## low-density a-InGaZnO₄ (ρ = 5.24 g/cm³), O atom (bonded to 2 In, 1 Ga and 1 Zn; 2.58 Å from the defect) at interstitial H (charge -1; as H on metal; nearest metals In at 1.8 Å, In at 1.9 Å, Zn at 2.8 Å, Zn at 3.0 Å and Zn at 3.3 Å)
LAK on r²SCAN geometries results
remark: such values missed their lab check; a learned potential made the glass; usually not the lowest form at this charge; includes a lasting rearrangement of the glass
quadrupole coupling C_Q of ¹⁷O: 1.12 MHz